rhodium aluminide (P-6m2)
functional: revPBE
lowest optical phonon at the zone centre (negative if imaginary): 221.6 cm⁻¹

PbCdI4 (P3m1)
functional: PET-OMAD-S+D3(BJ) (machine-learned potential)
lowest optical phonon at the zone centre (negative if imaginary): 20.26 cm⁻¹

AgLiTa2O6 (R3), with the lattice vectors of NaLiTa2O6
functional: DFT (PBE)
lowest optical phonon at the zone centre (negative if imaginary): 69.80 cm⁻¹
mean electronic relative permittivity: 5.784
long-wavelength refractive index (mean over directions): 2.405
birefringence (extraordinary less ordinary index): -0.019

FePdAgIn (F-43m), at 4 gigapascals
functional: DFT (PBEsol)
lowest optical phonon at the zone centre (negative if imaginary): 125.4 cm⁻¹

Al2Ru (P-3m1)
functional: DFT (PBEsol)
lowest optical phonon at the zone centre (negative if imaginary): 171.3 cm⁻¹

FeNi2Sn3 (Cmmm)
functional: MACE-MPA-0 (machine-learned potential)
lowest optical phonon at the zone centre (negative if imaginary): 82.41 cm⁻¹

Y2ScBN4 (Pmm2)
functional: PET-OMat-S (machine-learned potential)
lowest optical phonon at the zone centre (negative if imaginary): -578.6 cm⁻¹

CdHgS2 (P-4m2), (001)-plane biaxial strain: -1.5%
functional: MACE-MPA-0 (machine-learned potential)
lowest optical phonon at the zone centre (negative if imaginary): 31.06 cm⁻¹

PtAu (P-6m2)
functional: EAM (force field)
lowest optical phonon at the zone centre (negative if imaginary): 65.55 cm⁻¹

Sn2STe (P4/mmm), at 0.5 gigapascals
functional: MACE-MPA-0 (machine-learned potential)
lowest optical phonon at the zone centre (negative if imaginary): -118.2 cm⁻¹

AlGa3O6 (R3), (0001)-plane biaxial strain: -1.5%
functional: DFT (PBE)
lowest optical phonon at the zone centre (negative if imaginary): 161.3 cm⁻¹
mean electronic relative permittivity: 4.047
long-wavelength refractive index (mean over directions): 2.012
birefringence (extraordinary less ordinary index): -0.008

Pt3PO4F3 (R3)
functional: MACE-MPA-0 (machine-learned potential)
lowest optical phonon at the zone centre (negative if imaginary): 46.22 cm⁻¹